Simulation summary

Q: What does HSE give for rhombohedral BiAlO₃ in R3c (biaxially strained by +1% in the (101̄0) plane)?
A: The calculated band gap is 4.16 eV.

Task: estimate the HSE06+D3 result for HfZr₂S₅Te in P1.
Answer: calculated band gap 1.38 eV